First-principles data

[r2SCAN on r2SCAN+rVV10 geometries] hydroxylated α-Al2O3(0001) surface with 15.3 bridging OH groups per nm², Al atom (bonded to C, and to 2 O of the surface) of intact adsorbed AlMe, surface concentration Γ = 0.73 nm⁻² (remark: at best metastable, as a reacted form is lower; a bond of the surface opens): Bader charge of Al (ground state) = 1.10 e, Bader charge of Al (with the core hole, counting its charge) = 1.39 e, adsorbate's gain of Bader electrons with the core hole (which overstates the charge transfer) = 0.45
[r2SCAN on r2SCAN+rVV10 geometries] clean RuAl(110), surface Al atom (bonded to 6 Ru and 2 Al, and to F of the adsorbate; level with the adsorbate-free surface's top heavy atom; one of 2 alike) beside reacted MoF6 (split into F5Mo (on Al and Ru) and F (on Al and Ru)), surface concentration Γ = 1.00 nm⁻² (remark: other products may be lower): Bader charge of Al (ground state) = 1.99 e, Bader charge of Al (with the core hole, counting its charge) = 0.76 e
[DFT (r2SCAN)] wurtzite aluminum nitride, germanium–hydrogen complex (Ge_Al–H_i), charge state 0: Bader charge of Al (mean over 2 atoms 3.3 Å from the defect's centre) = 2.42 e, Bader charge of Al (one atom 3.4 Å from the defect's centre) = 2.41 e, Bader charge of Al (one atom 3.9 Å from the defect's centre) = 2.42 e, Bader charge of Al (one atom 4.4 Å from the defect's centre) = 2.41 e, Bader charge of Al (one atom 4.6 Å from the defect's centre) = 2.41 e
[r2SCAN on r2SCAN+rVV10 geometries] clean NiAl(110), surface Al atom (bonded to 6 Ni and 2 Al, and to F of the adsorbate; 0.2 Å above the adsorbate-free surface's top heavy atom; one of 2 alike) beside intact adsorbed SiF4, surface concentration Γ = 1.08 nm⁻² (remark: partly dissociated, with a bond stretched by over 18%): Bader charge of Al (ground state) = 1.82 e, Bader charge of Al (with the core hole, counting its charge) = 0.52 e